First-principles data

formula & space group & case & theory & result \\
\hline
CaPdSn & P4/nmm & at the lattice parameters of CaNiSn & r2SCAN meta-GGA & mean nearest-neighbour distance 2.814 Å; average Pd-site bond length (4 nearest neighbors) 2.677 Å \\
BiGaF6 & R-3 & - & DFT (PBEsol) & mean nearest-neighbour distance 1.947 Å; cell length c 14.43 Å; average Ga-site bond length (6 nearest neighbors) 1.901 Å \\
ordered Mg0.25Hg0.5Zn0.25Te & P3m1 & [11-20]–[0001] shear strain: +2.25% & HSE06 hybrid DFT & mean nearest-neighbour distance 2.765 Å; minimum distance from Te to its nearest neighbors 2.676 Å; distance from Te to its farthest first-shell neighbor 2.837 Å \\
O2Sr & Cmcm & at the lattice parameters of CaO2 & DFT (PBEsol) & mean nearest-neighbour distance 1.762 Å; average Sr-site bond length (8 nearest neighbors) 2.385 Å \\
GeSiC2 & P-4m2 & +3% biaxial strain in the (001) plane, other dimensions held & r2SCAN meta-GGA & mean nearest-neighbour distance 1.953 Å; minimum distance from Ge to its nearest neighbors 2.008 Å; distance from Ge to its farthest first-shell neighbor 2.008 Å \\
MoS6SnW & Cm & +2% strain along the [010] axis, no transverse cell relaxation & r2SCAN+D3(BJ) & mean nearest-neighbour distance 2.437 Å; minimum distance from S to its nearest neighbors 2.351 Å; distance from S to its farthest first-shell neighbor 2.642 Å \\
CrSnO2 & P63/mmc & +1.5% biaxial strain in the (11-20) plane, other dimensions held & r2SCAN meta-GGA & mean nearest-neighbour distance 2.106 Å; minimum distance from Cr to its nearest neighbors 2.030 Å; distance from Cr to its farthest first-shell neighbor 2.042 Å \\
ORb & Immm & at the lattice parameters of CsO & DFT (PBEsol) & mean nearest-neighbour distance 2.180 Å; average Rb-site bond length (6 nearest neighbors) 2.947 Å \\
CuHfTiZn & P4mm & at the lattice parameters of HfTiAuCu & r2SCAN meta-GGA & mean nearest-neighbour distance 2.731 Å; average Zn-site bond length (14 nearest neighbors) 2.932 Å \\
ordered Cs0.5K0.5InPb & P4mm & [100]–[001] shear strain: +2.25% & r2SCAN meta-GGA & mean nearest-neighbour distance 3.308 Å; minimum distance from In to its nearest neighbors 3.094 Å; distance from In to its farthest first-shell neighbor 3.140 Å \\
AsCoS & Pmn21 & [010]–[001] shear strain: +1.2% & r2SCAN meta-GGA & mean nearest-neighbour distance 2.269 Å; minimum distance from S to its nearest neighbors 2.237 Å; distance from S to its farthest first-shell neighbor 2.333 Å \\
Nb3VP4 & P3m1 & on the lattice of Hf3VP4 & DFT (PBEsol) & mean nearest-neighbour distance 2.507 Å; average Nb-site bond length (6 nearest neighbors) 2.577 Å \\